First-principles data

Within HSE06, the strontium manganese zirconium nitride SrMnZr2N4 in Cmcm, orthorhombic is found to have a calculated direct gap Eg^dir of 0.58 eV.
Cs2MnI2Br4 in I4/mmm, tetragonal was studied in r2SCAN+U+rVV10, where its calculated direct gap Eg^dir equals 0.37 eV and its calculated band gap in the presence of spin-orbit coupling equals 0.00 eV.
Within HSE06, the indium tantalum chloride InTaCl6 in R-3m, rhombohedral is found to have a calculated direct gap Eg^dir of 3.12 eV, a calculated band gap in the presence of spin-orbit coupling of 3.02 eV and a calculated lowest direct bandgap including spin-orbit interaction of 3.07 eV.
the lithium hafnium fluoride LiHfF5 in C2/c, monoclinic was studied in r2SCAN, where its calculated direct gap Eg^dir equals 7.74 eV and its calculated band gap in the presence of spin-orbit coupling equals 7.61 eV.
C40H32N2O2 in C2, monoclinic was studied in HSE06, where its calculated direct gap Eg^dir equals 2.89 eV and its calculated band gap in the presence of spin-orbit coupling equals 2.84 eV.
Within HSE06, Na4BaBi2 in R-3m is found to have a calculated direct gap Eg^dir of 0.67 eV, a calculated band gap in the presence of spin-orbit coupling of 0.08 eV and a calculated lowest direct bandgap including spin-orbit interaction of 0.08 eV.
Within HSE06, KErP2S7 in P21/c, monoclinic (remark: 4f levels left out) is found to have a calculated direct gap Eg^dir of 3.77 eV.
the cesium rubidium indium iodide CsRb2InI4 in P2/m, monoclinic was studied in r2SCAN+rVV10, where its calculated direct gap Eg^dir equals 3.31 eV and its calculated band gap in the presence of spin-orbit coupling equals 3.17 eV.